DFT results

N_O with added H near the a-HfO2/a-InGa3Zn2O8 interface, 6.4 Å into the amorphous InGa3Zn2O8 from interface 1
functional: HISS
remark: one site in one model; a metastable level in HSE06; the passivant doesn't stay bonded at the defect; its depth differs with its charge; the same calculation in HSE06 missed its lab check
thermodynamic transition level ε(+1/0) relative to the valence band maximum of amorphous InGa3Zn2O8: 1.37 eV

W_Ga near the a-Al2O3/a-InGa3Zn2O8 interface, 6.3 Å into the amorphous InGa3Zn2O8 from interface 1
functional: TASK
remark: one site in one model; includes a wider rearrangement of the stack; the same calculation in HSE06 missed its lab check
thermodynamic transition level ε(+3/+2) relative to the valence band maximum of amorphous InGa3Zn2O8: 1.38 eV